Computed values

Q: What does DFT (PBE) give for TlCl [Fm-3m] (+2.25% shear strain between [110] and [001])?
A: The mean distance to the nearest neighbour is 3.261 Å, the shortest distance from Cl to its first shell of neighbours is 3.261 Å and the longest distance from Cl to its first shell of neighbours is 3.261 Å.

In experiments on unstrained ZrN (NaCl type, Fm-3m), the band gap is 0 eV (a metal, no gap).
Task: estimate the DFT (PBEsol) result for rock-salt ZrN [Fm-3m] (+3% uniaxial strain along [001], other dimensions held).
Answer: calculated band gap 0.00 eV

Q: What does PET-MAD-S 1.6+D3(BJ) (machine-learned potential) give for rhombohedral ordered AlP₀.₅Sb₀.₅ [No. 160] (-1% uniaxial strain along [0001])?
A: The energy relative to the unstrained cell is 0.883 meV/atom and the uniaxial stress, positive in tension is -1.156 GPa.

Task: estimate the DFT (PBE) result for orthorhombic SrCaTa₂O₆ [No. 44].
Answer: density of states within about 0.2 eV of the Fermi level 0.273 states/eV per atom

Q: What does r²SCAN+D3(BJ) give for Sn2GeSe6 [P-31m]?
A: The volume is 25.3 Å³ per atom.

Task: estimate the DFT (PBE) result for trigonal Ag₉InSnBi [No. 156].
Answer: density of states within about 0.4 eV of the Fermi level 0.327 states/eV per atom

Q: What does HSE06 hybrid DFT give for SnC [P63mc]?
A: The calculated band gap is 1.68 eV.

Task: estimate the r2SCAN meta-GGA result for cubic K₂AgSbBr₆ [No. 225].
Answer: volume 34.4 Å³ per atom

Task: estimate the DFT (PBEsol) result for rhombohedral Cd₂Sn₂C₃ [No. 160].
Answer: volume 16.6 Å³ per atom

Q: What does DFT (PBE) give for trigonal Mg₂Zn₂S₃Te [No. 156]?
A: The calculated band gap is 0.37 eV.

Task: estimate the PET-OMAD-S (machine-learned potential) result for layered LiTiO₂.
Answer: volume 8.9 Å³ per atom

Q: What does DFT-LDA give for Al2SeS [P-6m2] (+1.6% biaxial strain in the (0001) plane)?
A: The calculated band gap is 1.05 eV.

Task: estimate the DFT (PBE) result for hexagonal Be₂YN₂Cl [No. 187] (-1.6% biaxial strain in the (0001) plane).
Answer: lattice constant a 3.074 Å, lattice constant c 8.445 Å, density 4.094 g/cm³, mean distance to the nearest neighbour 1.991 Å, shortest distance from Y to its first shell of neighbours 2.357 Å and longest distance from Y to its first shell of neighbours 2.357 Å

Q: What does PBE+U give for AgCuCoF6 [P42nm]?
A: The net magnetic moment is 0.56 μB per atom.

Task: estimate the BLYP result for rhombohedral magnesium germanium nitride (MgGeN₂) [No. 160].
Answer: lowest optical phonon at the zone centre (negative if imaginary) 155.0 cm⁻¹

Task: estimate the PET-MAD-S 1.6 (machine-learned potential) result for tetragonal WSiC₂ [No. 115].
Answer: volume 11.6 Å³ per atom